DD-PBE0 on HSE06 geometries run on InGaZnO4 (space group P2/m, No. 10), vacant gallium site (VGa), Ga and Zn ordered in rows, charge 0, spin 1/2, about C1 symmetry, nucleus: In with 6 O at 2.15 to 2.22 Å, 3.88 Å from the atom with the most spin (remark: the state is in doubt; the isotropic part lacks core polarization) finished: isotropic hyperfine coupling constant a_iso for ¹¹⁵In = -3.41 MHz, anisotropic ¹¹⁵In hyperfine interaction constant b (A∥ = a + 2b) = 0.31 MHz
PBEsol on HSE06 geometries run on bixbyite In2O3 (space group Ia-3), Ge on In's site next to N on O's site, charge +1, spin 1/2, on the In site with 6 O at a mean 2.18 Å, about C1 symmetry, nucleus: In with 5 O at 2.10 to 2.26 Å and 1 N at 2.50 Å, 2.5 Å from the atom with the most spin (remark: this charge is never the stable one; the isotropic part lacks core polarization) finished: isotropic hyperfine coupling constant a_iso for ¹¹⁵In = -142 MHz, anisotropic ¹¹⁵In hyperfine interaction constant b (A∥ = a + 2b) = 10.9 MHz
PBEsol on HSE06 geometries run on zinc-blende InP, vacant indium site (VIn), charge 0, spin 1/2, about Cs symmetry, nucleus: In with 3 P at 2.59 to 2.60 Å, with the most spin (remark: a lower, rearranged state exists; the state is in doubt; the isotropic part lacks core polarization) finished: isotropic hyperfine coupling constant a_iso for ¹¹⁵In = 3133 MHz, anisotropic ¹¹⁵In hyperfine interaction constant b (A∥ = a + 2b) = 70.2 MHz